harmonic transition-state theory on RPBE//rev-vdW-DF2 predicts that the reaction Rh(MeCp)(chd)* + H* → Rh(chd)* + MeCpH* on Rh(211) precovered with 11.2 H per nm² (1.78 nm² cell, MeCpH: 1-methylcyclopentadiene, chd: 1,3-cyclohexadiene) (remark: an adsorbate's ring lies on the surface, and has nearly left its metal; the barrier may be too low, as DFT didn't follow the whole path; only an estimate, as no saddle converged; may be too fast, as any rise to the separated fragments isn't counted) has a log10(k_f/s⁻¹) at 200 °C, per site at unit coverages of 4.1, a log10(k_f/s⁻¹) at 300 °C, per site at unit coverages of 5.9 and a log10(k_f/s⁻¹) at 400 °C, per site at unit coverages of 7.1.
harmonic transition-state theory on rev-vdW-DF2 predicts that the reaction CCO* → CO* + C* on Ir(100) (remark: this method missed its lab check on barriers) has a log10 of the forward rate constant in s⁻¹ at 200 °C of 6.7, a log10 of the forward rate constant in s⁻¹ at 300 °C of 7.8, a log10 of the forward rate constant in s⁻¹ at 400 °C of 8.5 and a lg(k_rev/s⁻¹) at 300 °C, site-normalised, unit coverages of -1.0.
harmonic transition-state theory on RPBE//rev-vdW-DF2 gives the reaction Ru(CH2CHCHCH2)(CO)3* → Ru(CH2CHCHCH2)(CO)2* + CO* on Ru(0001) precovered with 7.5 CO per nm² (1.59 nm² cell) (remark: the saddle has no imaginary mode on a rigid slab; may be too fast, as any rise to the separated fragments isn't counted; the reactant is unbound in this method, so this means little) a log10 of the forward rate constant in s⁻¹ at 200 °C of 13.0, a log10 of the forward rate constant in s⁻¹ at 300 °C of 13.1 and a log10 of the forward rate constant in s⁻¹ at 400 °C of 13.1.